Calculated properties

gold oxide Au2O3 [Fdd2], (010) facet, 6.4 Å slab | HSE06@PBE | CBM depth below vacuum: 6.32 eV
Ge2InSbSe5 [P3m1], substitutional lead on the antimony site, 1 out of 4 | rev-vdW-DF2 (remark: doubtful) | substitution energy E_sub: -0.78 eV
MoSeTe [P63mc], neutral molybdenum self-interstitial, 24 atoms per supercell | rev-vdW-DF2 | maximum host-atom displacement Δr_max: 1.159 Å
Co-Ni compound CoNi3 [I4/mmm], (100) facet, 3.5 Å slab | PBEsol | work function Φ: 5.03 eV
H4NiPdS2O10 [P-1] | MACE-MPA-0 (machine-learned potential) | Hill shear modulus: 19.44 GPa | Hill Young's modulus E_H: 49.03 GPa | largest normal-mode wavenumber at the simulation cell's Brillouin-zone center: 3519 cm⁻¹ | Poisson's ratio (Voigt–Reuss–Hill average): 0.261 | v_L (polycrystal): 4.297 km s⁻¹ | polycrystalline transverse sound velocity: 2.443 km s⁻¹
VWSi4 [Cmmm], (100) surface, 11.2 Å film | LDA | electronic DOS in a window of about ±0.2 eV centered on the Fermi energy: 0.671 states/eV per atom
Cu-Zr compound CuZr2 [C2/m], (110) facet, 9.0 Å slab | PBEsol | work function Φ: 3.40 eV
sodium gold selenide NaAuSe [P63/mmc], (11-20) facet, 6.6 Å slab | r2SCAN+D3(BJ) | surface energy γ: 0.46 J m⁻²
scandium aluminum oxide ScAl3O6 [Cm] | HSE06 | calculated widest gap in the density of states around E_F: 6.226 eV | calculated energy gap between occupied and unoccupied states: 6.226 eV
HfPtSSe3 [Pm], neutral sulfur on the platinum site, 24-atom supercell, referenced to the pure elements | PBE+D3(BJ) | energy of formation: 2.02 eV
titanium tin oxide Ti2SnO6 [C222] | SevenNet-l3i5 (machine-learned potential) | largest normal-mode wavenumber at the simulation cell's Brillouin-zone center: 943.7 cm⁻¹
Ti2GaAl [Pmmm], (110) surface, 6.9 Å film | PBEsol | electronic DOS in a window of about ±0.2 eV centered on the Fermi energy: 1.167 states/eV per atom